First-principles data

Q³ α-cristobalite SiO2(101) surface (4.9 SiOH nm⁻²), band of the Si-O stretch of O bonded to Hf and Si (mixed with the Hf-O stretch of O bonded to Hf and Si; one mode per cell) at the reacting site before the step Hf-O-H* + GaMe3 → Hf-O-GaMe2* + CH4 (earlier: HfCl4 binds at O-H and loses Cl as HCl, then H2O replaces the grafted group's Cl with OH, releasing HCl (three times)), slab model with a cell area of 1.6 nm² by DFT-PBEsol (remark: not checked against measurements) -> infrared intensity per cell for polarization perpendicular to the surface 180 km/mol